First-principles data

Compound  Space group  Case  Functional  Remark  Result
La4CaSi3O13  P63  -  r2SCAN  -  vibrational free energy (50 K) 73 meV/atom; vibrational free energy (100 K) 72 meV/atom; vibrational free energy (200 K) 62 meV/atom; vibrational free energy (298 K) 45 meV/atom; vibrational free energy (600 K) -42 meV/atom; vibrational free energy (1000 K) -212 meV/atom
GaInAg2S4  I-4  valence-band holes  HSE06 + spin-orbit coupling  -  highest power factor over relaxation time (with a coefficient of at least 100 microvolt per K, 300 K) 13 ×10¹⁰ W/(m K² s)
ZrMnBa2Se5  Cmc21  at 300 kelvin  r²SCAN+rVV10  -  frequency below which heat is carried (50%) 32 cm-1; frequency below which heat is carried (90%) 91 cm-1
IrSbSe4  C2/m  at 300 K  r²SCAN+rVV10  -  lattice thermal conductivity (a) 6.4 W/(m K); lattice thermal conductivity (b) 26 W/(m K); lattice thermal conductivity (c) 24 W/(m K)
Co3Sb4O6F6  R3  -  r²SCAN+U and HSE06  -  elastic constant (C11) 107 GPa; elastic constant (C12) 46.5 GPa; elastic constant (C13) 55.3 GPa; elastic constant (C33) 117 GPa; elastic constant (C44) 25.0 GPa; elastic constant (C14) -3.4 GPa
ZrPbTl2Se4  C2/c  -  r²SCAN + spin-orbit coupling  The undoped crystal's own electrons and holes change the coefficient by 10 μV/K or more up to 10¹⁸ per cm³ at 900 K, and the second set's often at heavier doping and lower temperature too. Those values hang on the gap, and on giving electrons and holes the same relaxation time. r2SCAN usually makes a gap too narrow. HSE06 gives these bands a gap of 0.82 eV  undoped Seebeck coefficient (300 K) 122 μV/K; undoped Seebeck coefficient (600 K) 87 μV/K; undoped Seebeck coefficient (900 K) 118 μV/K
Sc2Zn2O5  R3m  -  r2SCAN  -  hole Frohlich coupling 3.31; hole polaron binding 246 meV; hole polaron mass 4.2 m_e; mean longitudinal polar phonon 71 meV
AuPdF5  P-1  at 300 kelvin  r2SCAN  -  cubic forces at classical thermal displacements percent of harmonic 21; four phonon percent of heat carrying phonons scattering 24; tunnelling percent of conductivity 14